DFT results

LiAg2SbS3 (No. 9) was studied in HSE06, where its calculated band gap equals 2.0 eV. Within HSE06, Ba2CdBeTe4 (No. 121) is found to have a calculated band gap of 1.6 eV.